{"formula": "pristine Rh(111)", "case": "ordered monolayer of the carboxylic acid C7H6O2 (R-COOH → RCOO* + ½ H2, R = phenyl), areal density 3.22 nm⁻², 1-molecule supercell", "xc": "rev-vdW-DF2", "mean number of bonds to the surface [per molecule]": 2, "mean bond length from the molecule's O to the surface's Rh [Å]": 2.07}